- Zr5Pb3Se (space group P63/mcm): DFT-r2SCAN Zr RMS displacement per axis at 298 K 0.076 Å, Pb RMS displacement per axis at 298 K 0.074 Å, Se RMS displacement per axis at 298 K 0.079 Å
- Bi4SnSe7 (space group P-3m1): r2SCAN+rVV10 Bi RMS displacement per axis at 298 K 0.114 Å, Sn RMS displacement per axis at 298 K 0.121 Å, Se RMS displacement per axis at 298 K 0.106 Å
- Cu2MnTe2 (space group F-43m): DFT-r2SCAN Cu RMS displacement per axis at 298 K 0.151 Å, Mn RMS displacement per axis at 298 K 0.141 Å, Te RMS displacement per axis at 298 K 0.110 Å
- MgCr2V2S8 (space group Imm2): DFT-r2SCAN Mg RMS displacement per axis at 298 K 0.100 Å, Cr RMS displacement per axis at 298 K 0.093 Å, V RMS displacement per axis at 298 K 0.106 Å, S RMS displacement per axis at 298 K 0.095 Å
- chromium oxyhydroxide (space group Pmn21): r2SCAN+U Cr RMS displacement per axis at 298 K 0.053 Å, O RMS displacement per axis at 298 K 0.064 Å, H RMS displacement per axis at 298 K 0.120 Å
- Co2TeO6 (space group P42/mnm): r2SCAN+U Co RMS displacement per axis at 298 K 0.046 Å, Te RMS displacement per axis at 298 K 0.043 Å, O RMS displacement per axis at 298 K 0.067 Å
- Mg3Ni3MnO8 (space group R-3m): r2SCAN+U Mg RMS displacement per axis at 298 K 0.067 Å, Ni RMS displacement per axis at 298 K 0.061 Å, Mn RMS displacement per axis at 298 K 0.051 Å, O RMS displacement per axis at 298 K 0.065 Å
- SiSeS (space group P21/c): r2SCAN+rVV10 Si RMS displacement per axis at 298 K 0.134 Å, Se RMS displacement per axis at 298 K 0.146 Å, S RMS displacement per axis at 298 K 0.149 Å
- Sc2Te (space group Pnma): DFT-r2SCAN Sc RMS displacement per axis at 298 K 0.092 Å, Te RMS displacement per axis at 298 K 0.083 Å
- CaAg2S2 (space group P-3m1): DFT-r2SCAN Ag RMS displacement per axis at 298 K 0.148 Å, Ca RMS displacement per axis at 298 K 0.102 Å, S RMS displacement per axis at 298 K 0.098 Å
- Al2GeSe (space group I-42d): DFT-r2SCAN Al RMS displacement per axis at 298 K 0.102 Å, Ge RMS displacement per axis at 298 K 0.096 Å, Se RMS displacement per axis at 298 K 0.091 Å
- YC2 (space group C2/m): DFT-r2SCAN Y RMS displacement per axis at 298 K 0.070 Å, C RMS displacement per axis at 298 K 0.080 Å